YSc5AlN7 (space group R3m), -3% uniaxial strain along [1-100], other dimensions held / PBEsol / lowest optical phonon at the zone centre (negative if imaginary) 89.26 cm⁻¹
Rb6Te2SeS (space group P3) / r2SCAN / lowest optical phonon at the zone centre (negative if imaginary) 50.15 cm⁻¹
CsYCdCl6 (space group P312) / LDA / lowest optical phonon at the zone centre (negative if imaginary) 24.41 cm⁻¹
zirconium germanate (space group Cmmm), (001) in-plane biaxial strain of +0.75% / PBEsol / lowest optical phonon at the zone centre (negative if imaginary) 131.9 cm⁻¹
Ag4Mg2InGa (space group P4/mmm) / r2SCAN / lowest optical phonon at the zone centre (negative if imaginary) 32.29 cm⁻¹
dinickel germanide (space group P63/mmc), (11-20) in-plane biaxial strain of +1% / r2SCAN / lowest optical phonon at the zone centre (negative if imaginary) 95.55 cm⁻¹
InTeS (space group Cmcm) / r2SCAN / lowest optical phonon at the zone centre (negative if imaginary) -81.68 cm⁻¹
MgBe2Sb2 (space group P-3m1) / PBEsol / lowest optical phonon at the zone centre (negative if imaginary) 44.43 cm⁻¹
IrIn2 (space group C2/m) / PBEsol / lowest optical phonon at the zone centre (negative if imaginary) 78.54 cm⁻¹
beta-tungsten trioxide (space group Pbcn), +1% strain applied along the [100] axis / HSE06 / lowest optical phonon at the zone centre (negative if imaginary) 43.04 cm⁻¹
LaIrRh (space group Imma) / HSE06 / lowest optical phonon at the zone centre (negative if imaginary) 50.10 cm⁻¹
Hf2TaMoS4Se4 (space group C2/m) / r²SCAN+D3(BJ) (remark: not the ground state) / lowest optical phonon at the zone centre (negative if imaginary) -68.41 cm⁻¹